DFT results

Within DFT-PBEsol, h-scandium nitride is found to have a harmonic mean of the directional hole effective masses of 0.334 m_0.
LaScTa2O8 (space group I-4, tetragonal) was studied in DFT-PBEsol, where its harmonic mean of the directional hole effective masses equals 1.729 m_0.